First-principles data

formula & symmetry & case & theory & remark & ¹⁷⁷Hf HFC principal value A$_{ii}$ (lowest in magnitude) [MHz] & hafnium-177 hyperfine interaction tensor eigenvalue with the middle absolute value [MHz] & largest-magnitude principal value of the ¹⁷⁷Hf hyperfine tensor [MHz] \\
\hline
monoclinic HfO2 & P21/c & Si on Hf's site next to interstitial H, charge 0, spin 1/2, about C1 symmetry, nucleus: Hf with 7 O at 2.04 to 2.24 Å, 3.37 Å from the atom with the most spin & HSE06 & this charge is never the stable one; the isotropic part lacks core polarization & 10.6 & 10.7 & 13.3 \\